DFT results

We ran r2SCAN+rVV10 on Ag2Cl4Sn (space group Fmm2) and found that its shear modulus G is 8 GPa and its tensile modulus is 22 GPa.
We ran r2SCAN+rVV10 on Ag2LiS4V (space group I-4) and found that its shear modulus G is 10 GPa and its tensile modulus is 28 GPa.
When Ca5Ge10Y4 (space group Pm) is calculated with r²SCAN, the shear modulus G is 45 GPa and the tensile modulus is 108 GPa.
We ran r²SCAN on AlCo4Si3 (space group Im-3m) and found that its shear modulus G is 119 GPa and its tensile modulus is 306 GPa.
When AsIn7P6 (space group Cmc2_1) is calculated with r2SCAN+rVV10, the shear modulus G is 32 GPa.
We ran r2SCAN+U on Mg3O10W2 (space group C2/c) and found that its shear modulus G is 56 GPa and its tensile modulus is 147 GPa.
When Ni5CuGe2 (space group I4/mmm) is calculated with r²SCAN, the shear modulus G is 90 GPa and the tensile modulus is 236 GPa.
We ran r²SCAN on GaNdNi (space group P4/nmm) and found that its shear modulus G is 26.5 GPa and its tensile modulus is 70.7 GPa.
When LiGa3Al2Te2Se6 (space group C2) is calculated with r2SCAN+rVV10, the shear modulus G is 22 GPa and the tensile modulus is 56 GPa.
When HfIr (space group Cmcm) is calculated with r²SCAN, the shear modulus G is 76 GPa and the tensile modulus is 204 GPa.
We ran r²SCAN on Ce2Y2FeCo3Si4 (space group Cmm2) and found that its shear modulus G is 49 GPa and its tensile modulus is 121 GPa.
When Li18Zr9AsN17 (space group P3m1) is calculated with r²SCAN, the shear modulus G is 100 GPa and the tensile modulus is 236 GPa.
When LaRuSnH (space group Pnma) is calculated with r²SCAN, the shear modulus G is 25 GPa and the tensile modulus is 69 GPa.
We ran r²SCAN on PbHg10Ge4Te20 (space group I-4) and found that its shear modulus G is 14 GPa and its tensile modulus is 36 GPa.
We ran r2SCAN+rVV10 on CsCuNi4S2Sn (space group P4/mmm) and found that its shear modulus G is 37 GPa and its tensile modulus is 96 GPa.
We ran r²SCAN on Li8Mg3S10Zn3 (space group Pmm2) and found that its shear modulus G is 31 GPa and its tensile modulus is 78 GPa.